DFT results

With HSE, we obtain for Li on Zn's site next to S on O's site in wurtzite ZnO [P63mc] (charge 0, spin 1/2, about Cs symmetry, nucleus: Li with 3 O at 1.87 to 1.88 Å and 1 S at 2.43 Å, part of the defect, 2.43 Å from the atom with the most spin) (remark: this charge is never the stable one) an integrated p spin density inside the atomic PAW sphere of 0.001 electrons.

Calculations on Ta on Hf's site next to a vacancy of O in HfZrO4 [Pc] (polar orthorhombic phase, Hf and Zr in alternate (001) planes, charge -2, spin 1/2, on the O site with 1 Hf and 2 Zr at a mean 2.11 Å, about C1 symmetry, nucleus: O with 2 Hf at 2.13 to 2.24 Å and 2 Zr at 2.16 to 2.24 Å, 5.15 Å from the atom with the most spin) with HSE yield an integrated p spin density inside the atomic PAW sphere of 0.005 electrons.

With HSE, we obtain for Zn at the Al position neighboring Mg at the Al position in AlN (charge +1, spin 3/2, about C1 symmetry, nucleus: N with 3 Al at 1.88 to 1.92 Å and 1 Zn at 2.02 Å, 6.11 Å from the atom with the most spin) (remark: the ground state is unsure) an integrated p spin density inside the atomic PAW sphere of 0.290 electrons.

Calculations on Al on Si's site next to F on O's site in Si2N2O [Cmc21] (charge -1, spin 1/2, about C1 symmetry, nucleus: N with 2 Si at 1.69 to 1.70 Å and 1 Al at 1.87 Å, 3.72 Å from the atom with the most spin) with HSE (remark: this charge is never the stable one) yield an integrated p spin density inside the atomic PAW sphere of 0.018 electrons.

Calculations on Ta at the Zr position neighboring Ga at the Zr position in m-ZrO2 (charge +1, spin 1/2, about C1 symmetry, nucleus: O with 3 Zr at 2.04 to 2.18 Å, 2.93 Å from the atom with the most spin) with HSE (remark: a lower, rearranged state exists) yield an integrated p spin density inside the atomic PAW sphere of 0.021 electrons.

With HSE, we obtain for Ga at the Mg position neighboring Ga at the Mg position in MgO (charge +1, spin 1/2, about C2v symmetry, nucleus: O with 2 Ga at 2.03 to 2.27 Å and 4 Mg at 2.05 to 2.21 Å, 2.27 Å from the atom with the most spin, mean of 2 alike) (remark: this charge is never the stable one) an integrated p spin density inside the atomic PAW sphere of 0.049 electrons.

With HSE, we obtain for Be on Ga's site next to Fe on Ga's site in beta-Ga2O3 [C2/m] (charge -1, spin 5/2, on the Ga site with 4 O at a mean 1.84 Å and the Ga site with 6 O at a mean 2.00 Å, about C1 symmetry, nucleus: O with 1 Be at 1.69 Å, 1 Fe at 1.91 Å and 1 Ga at 1.93 Å, 1.91 Å from the atom with the most spin) an integrated p spin density inside the atomic PAW sphere of 0.163 electrons.

Calculations on Mg at the Ga position neighboring Cd at the Ga position in GaN (charge 0, spin 1, about Cs symmetry, nucleus: N with 2 Ga at 1.92 Å, 1 Mg at 2.06 Å and 1 Cd at 2.21 Å, with the most spin) with HSE yield an integrated p spin density inside the atomic PAW sphere of 0.439 electrons.

With HSE, we obtain for the Cu interstitial neighboring La at the Al position in alpha-Al2O3 (charge +3, spin 1, about C1 symmetry, nucleus: O with 1 Cu at 1.91 Å and 4 Al at 1.95 to 2.11 Å, 1.91 Å from the atom with the most spin) an integrated p spin density inside the atomic PAW sphere of 0.147 electrons.

With HSE, we obtain for Os at the In position in bixbyite In2O3 [Ia-3, #206] (charge +2, spin 3/2, on the In site with 6 O at a mean 2.18 Å, about S6 symmetry, nucleus: O with 4 In at 2.10 to 2.26 Å, 4.05 Å from the atom with the most spin, mean of 6 alike) an integrated p spin density inside the atomic PAW sphere of 0.015 electrons.

Calculations on Cd at the Si position in low quartz (SiO2) (charge +1, spin 3/2, about C1 symmetry, nucleus: O with 2 Si at 1.61 to 1.63 Å, 5.04 Å from the atom with the most spin) with HSE (remark: a lower, rearranged state exists) yield an integrated p spin density inside the atomic PAW sphere of 0.094 electrons.

Calculations on Ti at the Hf position neighboring N at the O position in monoclinic HfO2 [P21/c, #14] (charge 0, spin 1/2, on the O site with 3 Hf at a mean 2.08 Å, about C1 symmetry, nucleus: O with 3 Hf at 2.02 to 2.16 Å, 2.81 Å from the atom with the most spin) with HSE (remark: this charge is never the stable one) yield an integrated p spin density inside the atomic PAW sphere of 0.023 electrons.

With HSE, we obtain for Sc on Ge's site in rutile GeO2 [P42/mnm] (charge 0, spin 1/2, about Cs symmetry, nucleus: O with 3 Ge at 1.87 to 1.92 Å, 2.55 Å from the atom with the most spin, mean of 2 alike) an integrated p spin density inside the atomic PAW sphere of 0.030 electrons.

Calculations on Co at the B position in c-BN (charge +1, spin 1/2, about Cs symmetry, nucleus: N with 3 B at 1.52 to 1.57 Å and 1 Co at 1.74 Å, 1.74 Å from the atom with the most spin) with HSE yield an integrated p spin density inside the atomic PAW sphere of 0.060 electrons.

With HSE, we obtain for Hf on Y's site next to Hf on Y's site in cubic Y2O3 [Ia-3] (charge -1, spin 1/2, on the Y site with 6 O at a mean 2.28 Å and the Y site with 6 O at a mean 2.28 Å, about C1 symmetry, nucleus: O with 4 Y at 2.23 to 2.27 Å, 4.42 Å from the atom with the most spin) an integrated p spin density inside the atomic PAW sphere of 0.012 electrons.

Calculations on Li at the Zn position neighboring Li at the Zn position in InGaZnO4 [P2/m, #10] (Ga and Zn ordered in rows, charge -1, spin 1/2, about Cs symmetry, nucleus: O with 1 Ga at 1.89 Å and 2 Li at 2.01 Å, with the most spin) with HSE yield an integrated p spin density inside the atomic PAW sphere of 0.694 electrons.